Simulation summary

crystal & case & theory & remark & coverage-induced shift of the transition-state energy from its clean-surface value, both relative to the gas phase [eV] \\
\hline
the reaction CH3CH2OH* → CH2CH2OH* + H* on Ir(111) precovered with 1.9 hfac per nm² & 1.61 nm² cell, hfac: hexafluoroacetylacetonate & optB88-vdW//rev-vdW-DF2 & the same calculation in rev-vdW-DF2 missed its lab check on clean surfaces' barriers; the clean surface's cell may differ in width & -0.33 \\
the reaction Ru(EtCp)(dmpd)* → Ru(dmpd)* + (EtCp)* on Ru(10-15) precovered with 5.9 O per nm² & 1.69 nm² cell, dmpd: 2,4-dimethylpentadienyl & rev-vdW-DF2 & this method missed its lab check on clean surfaces' barriers; the barrier may be far too high, as the path may not begin at the reactant's lowest pose; the layer rearranges into a higher form than its reference, and a lower one may exist; the search may have missed a lower arrangement of the layer; the clean surface's value is doubtful & 3.53 \\